Simulation summary

According to rev-vdW-DF2, NH3 adsorbed on a (0001) ruthenium surface already carrying 1.9 acetylacetonate groups per square nanometer (1.59 nm² cell, acac: acetylacetonate) (remark: this method missed its lab check on clean surfaces; the clean surface's cell may differ in width) has a change in adsorption energy from the clean surface (positive if weaker) of -0.43 eV.